DFT results

Task: estimate the harmonic transition-state theory on RPBE//rev-vdW-DF2 result for MoCl4* → MoCl3* + Cl* on Mo(110) already carrying 7.1 × 10¹⁴ CH3/cm² (in-plane cell area 1.12 nm²) (remark: may be too fast, as any rise to the separated fragments isn't counted).
Answer: log10 of the reactive sticking coefficient at 300 °C, neglecting site blocking by the layer -18.9